Calculated properties

Zn$_{3}$Ca$_{4}$F$_{14}$ [P$\bar{6}$2m, hexagonal]; r²SCAN (remark: has imaginary modes); min. phonon freq. (imag. as negative): -49 cm-1; maximum phonon frequency: 544 cm-1; maximum ω$_{LO}$(Γ): 544 cm-1
Rb$_{2}$SeCl$_{6}$ [Fm$\bar{3}$m, cubic]; r2SCAN+rVV10; vib. free energy (50 K): 24 meV per atom; vib. free energy (100 K): 17 meV per atom; vib. free energy (200 K): -8 meV per atom; vib. free energy (298 K): -45 meV per atom; vib. free energy (600 K): -203 meV per atom; vib. free energy (1000 K): -471 meV per atom
cristobalite-type GeO$_{2}$ [P4$_{1}$2$_{1}$2, tetragonal], n-type carriers; r2SCAN with spin–orbit coupling; thermopower at 900 K for a doping level of 1e+18 cm⁻³: -535 uV/K; thermopower at 900 K for a doping level of 1e+19 cm⁻³: -338 uV/K; thermopower at 900 K for a doping level of 1e+20 cm⁻³: -156 uV/K
MnFeGa [Pnma]; PBEsol; ρ$_{a}$(300 K): 41 μΩ cm; 300 K resistivity in the b direction: 20 μΩ cm; ρ (I ∥ c) at 300 K: 20 μΩ cm
TaCaSbO$_{6}$ [P$\bar{3}$1c, trigonal]; HSE06; optical permittivity ε$_{opt}$: 3.55; refraction index: 1.88; birefringence magnitude: 0.260; reflectance in the transparent region below the gap: 0.094; electronic polarizability α$_{e}$: 13.2 Å³ per formula unit
In$_{4}$HgP$_{4}$S [R3m, rhombohedral], hole-type charge carriers; r2SCAN with spin–orbit coupling (remark: The undoped crystal's own electrons and holes change the coefficient by 10 μV/K or more up to 10¹⁸ per cm³ at 900 K, and the second set's often at heavier doping and lower temperature too. Those values hang on the gap, and on giving electrons and holes the same relaxation time. r2SCAN usually makes a gap too narrow. HSE06 gives these bands a gap of 1.16 eV); thermopower at 900 K for a doping level of 1e+18 cm⁻³: 449 uV/K; thermopower at 900 K for a doping level of 1e+19 cm⁻³: 458 uV/K; thermopower at 900 K for a doping level of 1e+20 cm⁻³: 271 uV/K; thermopower at 900 K for a doping level of 1e+21 cm⁻³: 120 uV/K
SnTiS$_{3}$ [Pnma, orthorhombic]; HSE06 with spin–orbit coupling; intrinsic electrical conductivity in the a direction divided by the relaxation time at 600 K: 0.0032 ×10¹⁸ per Ω m s; intrinsic electrical conductivity in the a direction divided by the relaxation time at 900 K: 0.067 ×10¹⁸ per Ω m s; conductivity-to-relaxation-time ratio (undoped, b direction, 600 K): 0.0056 ×10¹⁸ per Ω m s; conductivity-to-relaxation-time ratio (undoped, b direction, 900 K): 0.14 ×10¹⁸ per Ω m s; ratio of c-axis electrical conductivity to relaxation time at 600 K without doping: 0.0016 ×10¹⁸ per Ω m s; ratio of c-axis electrical conductivity to relaxation time at 900 K without doping: 0.038 ×10¹⁸ per Ω m s
chalcopyrite SnBeP$_{2}$; r²SCAN (remark: signs depend on the cell's orientation); electronic contribution to the Pockels coefficient r$_{63}$: -1.19 pm/V; electronic contribution to the Pockels coefficient r$_{41}$: -1.26 pm/V
TiFe$_{2}$Ba$_{3}$O$_{9}$ [P6$_{3}$mc, hexagonal]; r2SCAN+U; u$_{rms}$ of Ba along c at 298 K: 0.079 Å; root-mean-square displacement of barium perpendicular to the c axis at 298 K: 0.073 Å; u$_{rms}$ of Fe along c at 298 K: 0.062 Å; root-mean-square displacement of iron perpendicular to the c axis at 298 K: 0.064 Å; u$_{rms}$ of Ti along c at 298 K: 0.059 Å; root-mean-square displacement of titanium perpendicular to the c axis at 298 K: 0.062 Å
AuBaSeF [Cmme, orthorhombic], hole-type charge carriers; HSE06 with spin–orbit coupling; maximum power factor divided by relaxation time at 300 K: 5.8 ×10¹⁰ W/(m K² s); maximum power factor divided by relaxation time at 600 K: 11 ×10¹⁰ W/(m K² s); maximum power factor divided by relaxation time at 900 K: 15 ×10¹⁰ W/(m K² s)
AgHgSBr [Pmma], holes; r2SCAN with spin–orbit coupling; thermopower at 900 K for a doping level of 1e+18 cm⁻³: 794 uV/K; thermopower at 900 K for a doping level of 1e+19 cm⁻³: 596 uV/K; thermopower at 900 K for a doping level of 1e+20 cm⁻³: 397 uV/K; thermopower at 900 K for a doping level of 1e+21 cm⁻³: 198 uV/K
HfCu$_{2}$SeS$_{2}$ [C2/m, monoclinic], n-type carriers; HSE06 with spin–orbit coupling; thermopower at 300 K for a doping level of 1e+18 cm⁻³: -486 uV/K; thermopower at 300 K for a doping level of 1e+19 cm⁻³: -291 uV/K; thermopower at 300 K for a doping level of 1e+20 cm⁻³: -123 uV/K; thermopower at 300 K for a doping level of 1e+21 cm⁻³: -21 uV/K